Calculated properties

PBE+U predicts that K2VSi3O9 in R3 has a formation energy of -2.9 eV/atom.
DFT (r2SCAN) gives AsAlO3 in R3m, No. 160 (remark: doubtful: it includes the strain energy of another functional's geometry) a formation energy of -2.2 eV/atom.
PET-OMat-S (machine-learned potential) gives PtNiGeSi in P2_1/m, No. 11 a formation energy of -0.5 eV/atom.
rVV10 predicts that Ti3MoSe8 in P-6m2, No. 187 has a formation energy of -0.9 eV/atom.
PET-OMat-S (machine-learned potential) predicts that LaAgNi in P-6m2, No. 187 has a formation energy of -0.2 eV/atom.
PBE+D3(BJ) predicts that CaSnF4 in P4/nmm, No. 129 has a formation energy of -3.1 eV/atom.
DFT-PBEsol predicts that Ga5B2N7 in R3m, No. 160 has a formation energy of -0.5 eV/atom.
PET-OMat-S (machine-learned potential) predicts that Pd5InP in P4/mmm has a formation energy of -0.6 eV/atom.
DFT (LDA) predicts that Ca2TiNbO6 in P4/mmm, No. 123 (remark: doubtful: it includes the strain energy of another functional's geometry) has a formation energy of -3.3 eV/atom.
PBE+D3(BJ) gives ordered Ba0.5Ca0.5O in R-3m, No. 166 a formation energy of -2.1 eV/atom.
DFT (r2SCAN) gives ordered Hf0.5Zr0.5O2 in Pc, No. 7 a formation energy of -3.8 eV/atom.
DFT-PBEsol predicts that TaSiGe2 in P-4m2, No. 115 has a formation energy of 0.7 eV/atom.
PET-OMAD-S (machine-learned potential) gives V2WP3 in P-62c, No. 190 a formation energy of -0.8 eV/atom.
DFT (r2SCAN) predicts that SrCaGaSbO6 in I-4 has a formation energy of -2.5 eV/atom.
DFT (r2SCAN) gives Ti4TaC2N3 in R3m, No. 160 a formation energy of -1.5 eV/atom.
MACE-MPA-0 (machine-learned potential) predicts that HfW4C5 in P-6m2 has a formation energy of -0.1 eV/atom.